{"compound": "two-step thermal ALD of MoSi2 (Mo(N(CH3)2)4 pulse, then SiH3N(CH3)2 pulse) on Si-terminated t-MoSi2(112)", "system": "doses: 10 Pa for 2 s then 100 Pa for 10 s, with 5 s purges", "method": "a mean-field microkinetic model on r2SCAN+rVV10//rev-vdW-DF2 (worse than guessing on published processes)", "remark": "this model missed its lab check; growth from the precursor alone may be false; the model has no sink for the precursor's carbon, so any that stays limits growth; saturation is unsure, as dense layers rebuild the surface; unlimited, CVD-like growth from an endless supply of gas, with solid Si3N4 favoured", "net growth per cycle (GPC) of Mo at 300 °C [atoms/nm²]": 13, "net growth per cycle (GPC) of Si at 300 °C [atoms/nm²]": 26}